{"compound": "RhCo2", "system": "slab model of the (001) surface, ~12 Å thick ({110} of the parent cubic lattice), outermost Co replaced by Ru", "method": "WC", "magnetic moment [μB/atom]": 0.81}
{"compound": "gallium(II) telluride (GaTe)", "system": "Vac_Te[0] in a sheet, periodic cell with 36 atoms", "method": "PBEsol", "theoretical widest gap near the Fermi level [eV]": 0.613, "theoretical gap between filled and empty levels [eV]": 0.613}
{"compound": "rhombohedral ordered Cd0.5Zn0.5S0.5Se0.5 (11-20) surface", "space_group": "R3m, No. 160", "system": "t_film = 6.1 Å", "method": "PBEsol", "mean distance to the nearest neighbour [Å]": 2.357, "distance between the film's outermost nuclei [Å]": 4.392, "shortest distance between two atoms [Å]": 2.245}
{"compound": "rutile stannic oxide (100) surface", "space_group": "P4_2/mnm, No. 136", "system": "t_film = 7.2 Å", "method": "PBE", "theoretical band gap [eV]": 1.60, "observed": "bulk SnO2 (tetragonal, P42/mnm): band gap = 3.6 eV"}